DFT results

Crystal  Symmetry  Functional  Remark  E_mix (ref. PbSn₂HgTe₄ and PbMg₂HgTe₄, both P2/m) [meV per atom]
monoclinic HgMgPbSnTe₄  P2/m  HSE06  doubtful: the cell and its end members may not have kept one structure  19.89